DFT results

Q: What does r2SCAN+rVV10 with HSE06 band edges give for GeBi2Te4/MoSeTe bilayer?
A: The electron barrier from the lower sheet into the upper is -1.303 eV.

Task: estimate the r2SCAN+rVV10 with HSE06 band edges result for GeBi2Te4/SnS2 bilayer.
Answer: electron barrier from the lower sheet into the upper -0.031 eV

Q: What does r2SCAN+rVV10 with HSE06 band edges give for PbI2/W0.5Mo0.5Te2 bilayer?
A: The electron barrier from the lower sheet into the upper is -0.693 eV.

Task: estimate the r2SCAN+rVV10 with HSE06 band edges result for MoSe2/BiTeBr bilayer (remark: unreliable, as it has next to no gap).
Answer: electron barrier from the lower sheet into the upper 1.818 eV

Task: estimate the r2SCAN+rVV10 with HSE06 band edges result for BiClTe/MgPSe3 bilayer.
Answer: electron barrier from the lower sheet into the upper -0.972 eV

Q: What does r2SCAN+rVV10 with HSE06 band edges give for Bi2Te2Se/GaTe bilayer?
A: The electron barrier from the lower sheet into the upper is -1.516 eV.

Task: estimate the r2SCAN+rVV10 with HSE06 band edges result for PtSe2 on BiTeCl (remark: unreliable, as it has next to no gap).
Answer: electron barrier from the lower sheet into the upper 1.685 eV

Q: What does r2SCAN+rVV10 with HSE06 band edges give for Bi2Se3/MoSi2N4 bilayer?
A: The electron barrier from the lower sheet into the upper is -1.908 eV.

Q: What does r2SCAN+rVV10 with HSE06 band edges give for HgI2/In2Se3-tet bilayer?
A: The electron barrier from the lower sheet into the upper is 0.090 eV.

Q: What does r2SCAN+rVV10 with HSE06 band edges give for SnSe on PbI2?
A: The electron barrier from the lower sheet into the upper is 1.150 eV.

Task: estimate the r2SCAN+rVV10 with HSE06 band edges result for PbI2/ZrS2 bilayer.
Answer: electron barrier from the lower sheet into the upper 0.692 eV

Task: estimate the r2SCAN+rVV10 with HSE06 band edges result for Bi2Se3/MoSe2 bilayer.
Answer: electron barrier from the lower sheet into the upper -1.627 eV

Q: What does r2SCAN+rVV10 with HSE06 band edges give for InSe/GeBi2Te4 bilayer?
A: The electron barrier from the lower sheet into the upper is 0.723 eV.

Task: estimate the r2SCAN+rVV10 with HSE06 band edges result for BiClTe/HfNCl bilayer.
Answer: electron barrier from the lower sheet into the upper -0.425 eV

Task: estimate the r2SCAN+rVV10 with HSE06 band edges result for GaSe/BiTeBr bilayer.
Answer: electron barrier from the lower sheet into the upper 2.306 eV